First-principles data

gaseous ZnCl(NEtMe), name: chloro(ethylmethylamido)zinc / binary-encounter-Bethe (BEB) theory on Hartree-Fock orbitals with an ωB97M-V threshold (remark: not checked against measurements) / maximum of the total ionization cross section σ_ion(E) for electron collisions: 15.9 Å² / peak position of the electron-impact ionization cross section: 78 eV